DFT results

HSE06 hybrid DFT run on HfO2 (Pca2_1, #29), O(i) defect, charge -1, spin 1/2, about C1 symmetry, nucleus: Hf with 8 O at 2.05 to 2.32 Å, 4.31 Å from the atom with the most spin (remark: this charge is never the stable one; the electron may be partly the host's own; the isotropic part lacks core polarization) finished: isotropic hyperfine coupling constant of ¹⁷⁷Hf = 9.89 MHz, ¹⁷⁷Hf dipolar HFC A_dip (A∥ = A_iso + 2A_dip) = 3.95 MHz
B2GP-PLYP-D3(BJ)//ωB97X-D3(BJ) run on gas-phase ion-pair formation e⁻ + RhCp(C2Me2)(CO) → Rh(C2Me2)(CO)⁺ + Cp⁻ + e⁻, C2Me2: 2-butyne (remark: not checked against measurements) finished: thermodynamic energy threshold E_thr at 0 K = 8.73 eV